HSE06 hybrid DFT gives an Al atom (bonded to 3 N at 1.85 to 1.86 Å; 2.0 Å from the defect's centre; 3.5 Å into the Al0.25Ga0.75N from the interface at the N face (000-1) of GaN) at an N vacancy (charge +1; 4.1 Å into the Al0.25Ga0.75N from the interface at the N face (000-1) of GaN) in a stack of Al₀.₂₅Ga₀.₇₅N grown pseudomorphically on GaN(0001) (remark: one small model of the interface; the alloy is an ordered stand-in) an intrinsic-atomic-orbital (IAO) charge of Al (ground state) of 0.99 e.
HSE06 hybrid DFT predicts that an Al atom (bonded to 4 O at 1.71 to 1.81 Å; 2.5 Å from the defect's centre; 0.7 Å into the amorphous Al2O3 from the interface) at an O vacancy (charge +2; 1.9 Å into the amorphous Al2O3 from the interface) in a stack of a-Al₂O₃ on bixbyite-type In₂O₃(001) (remark: one small model of the interface; includes a wider rearrangement of the stack) has an intrinsic-atomic-orbital (IAO) charge of Al (ground state) of 1.30 e.
HSE06 hybrid DFT predicts that an Al atom (bonded to 3 O at 1.86 to 1.90 Å and 1 Zr at 3.03 Å; 1.7 Å from the defect's centre; 1.7 Å into the amorphous Al2O3 from the interface) at an O vacancy (charge -1; spin moment 1 μB; 0.1 Å into the amorphous Al2O3 from the interface) in a stack of amorphous Al₂O₃ capped with amorphous ZrO₂ (remark: one small model of the interface) has an intrinsic-atomic-orbital (IAO) charge of Al (ground state) of 0.67 e.